Simulation summary

According to r²SCAN, a Co-on-Ru substitution (Co_Ru) (site 3 of 3) in intermetallic MoRu₅ (P6̄m2) (20% Co doping) has a density of states within about 0.4 eV of the Fermi energy of 0.886 states/eV per atom, a spin polarization P close to the Fermi level of -1.64 %, a net spin magnetic moment per cell of 1.655 μB and a maximum local spin moment of 1.672 μB.
At the GGA-PBE level, a Pd-on-Pt substitution (Pd_Pt) (4-fold site) in lanthanum platinum silicide (LaPt₂Si₂) (P4/nmm) (25% Pd doping) shows a density of states within about 0.4 eV of the Fermi energy of 0.484 states/eV per atom.
According to r²SCAN, a Fe-on-Cu substitution (Fe_Cu) (site 1 of 5) in intermetallic Cu₇Zn (P2/m) (1 of 28 replaced) has a density of states within about 0.4 eV of the Fermi energy of 0.326 states/eV per atom, a spin polarization P close to the Fermi level of -9.91 %, a net spin magnetic moment per cell of 2.734 μB and a maximum local spin moment of 2.782 μB.
At the PBE+D3(BJ) level, a neutral S-site vacancy (V_S) (site 3 of 4) in niobium tungsten sulfide (NbW₃S₈) (P6̄m2) (36-atom simulation cell) (remark: doubtful: the average over energy may be far from the value at the Fermi level itself, and can even change the other way) shows a density of states within about 0.4 eV of the Fermi energy of 0.206 states/eV per atom.
At the WC level, HfZr2N3 (P-3m1) shows a density of states within about 0.4 eV of the Fermi energy of 0.316 states/eV per atom.
At the RPBE level, a neutral Ir-site vacancy (V_Ir) in iridium palladium germanide (IrPdGe) (P4/nmm) (24-atom simulation cell) (remark: doubtful: the average over energy may be far from the value at the Fermi level itself, and can even change the other way) shows a density of states within about 0.4 eV of the Fermi energy of 0.609 states/eV per atom.
According to GGA-PBEsol, a neutral Se antisite on the Te site (Se_Te) in Ni1 Se1 Te1 (P3m1) (27-atom simulation cell) has a density of states within about 0.4 eV of the Fermi energy of 0.481 states/eV per atom.
At the GGA-PBEsol level, a neutral Co-site vacancy (V_Co) in cobalt nickel silicide (CoNiSi₄) (Pmmn) (24-atom simulation cell) shows a density of states within about 0.4 eV of the Fermi energy of 0.229 states/eV per atom.
According to GGA-PBEsol, a Hf-on-Zr substitution (Hf_Zr) in a sheet of N1 Te2 Ti1 Zr1 (1 of 7 replaced) has a density of states within about 0.4 eV of the Fermi energy of 0.450 states/eV per atom.
According to rev-vdW-DF2, a Sb-on-Se substitution (Sb_Se) in S3 Se1 Ta1 W1 (P3m1) (1 of 4 replaced) (remark: doubtful) has a density of states within about 0.4 eV of the Fermi energy of 0.499 states/eV per atom.
At the WC level, potassium lead phosphide (K₂PbP₃) (R3̄m) (remark: doubtful) shows a density of states within about 0.4 eV of the Fermi energy of 0.331 states/eV per atom.
According to GGA-PBE, a Si-on-Ga substitution (Si_Ga) in As1 Ga1 In1 Sb1 (P3m1) (1 of 9 replaced) has a density of states within about 0.4 eV of the Fermi energy of 0.179 states/eV per atom.
According to r²SCAN, B substituting for C in HfWCGe (R3m) (1 in 7) has a density of states within about 0.4 eV of the Fermi energy of 0.327 states/eV per atom.
According to GGA-PBEsol, a S-on-C substitution (S_C) in C1 N1 Zr3 (R3c) (25% S doping) has a density of states within about 0.4 eV of the Fermi energy of 0.536 states/eV per atom.
At the MS2 level, Ti2TaRu3 (Cmmm) (remark: doubtful) shows a density of states within about 0.4 eV of the Fermi energy of 0.500 states/eV per atom.
According to LDA, Co substituting for Ni (14-fold site) in Mg3Ni20B6 (Fm-3m) (1 in 20) (remark: doubtful) has a density of states within about 0.4 eV of the Fermi energy of 0.764 states/eV per atom and a spin polarization P close to the Fermi level of -9.64 %.
At the PBEsol+SOC level, Ge4 Si2 Ti2 W1 (C2) shows a density of states within about 0.4 eV of the Fermi energy of 0.330 states/eV per atom.
According to r²SCAN, Mo1 Nb1 Re1 S8 W1 (Pmm2) has a density of states within about 0.4 eV of the Fermi energy of 0.356 states/eV per atom.
At the LDA level, Al8 Co4 Ni2 Pt1 Rh1 (I4/mmm) shows a density of states within about 0.4 eV of the Fermi energy of 0.532 states/eV per atom, a spin polarization P close to the Fermi level of 5.34 % and a maximum local spin moment of 0.375 μB.
According to LDA, a Sb-on-S substitution (Sb_S) in Cd3 S1 Se2 (P3̄m1) (1 of 4 replaced) (remark: doubtful: the average over energy may be far from the value at the Fermi level itself, and can even change the other way) has a density of states within about 0.4 eV of the Fermi energy of 0.286 states/eV per atom.
According to PBE+D3(BJ), a neutral Hf-site vacancy (V_Hf) in Hf1 Se2 Te2 Zr1 (P3m1) (24-atom simulation cell) (remark: doubtful: the cell, or its vacuum, may be too small for this result) has a density of states within about 0.4 eV of the Fermi energy of 0.344 states/eV per atom.
At the rev-vdW-DF2 level, Pb1 S2 Se1 Zr1 (Pm) (remark: doubtful: the average over energy may be far from the value at the Fermi level itself, and can even change the other way) shows a density of states within about 0.4 eV of the Fermi energy of 0.245 states/eV per atom.
At the GGA-PBE level, a K-on-Ba substitution (K_Ba) in ThCr2Si2-type BaPd₂As₂ (1 of 5 replaced) shows a density of states within about 0.4 eV of the Fermi energy of 0.533 states/eV per atom.
According to optB88-vdW, Ag at a substitutional site (Ag_Cd) in hexagonal close-packed Cd (6.25% Ag doping, +2% biaxial strain in the (0001) plane) has a density of states within about 0.4 eV of the Fermi energy of 0.326 states/eV per atom.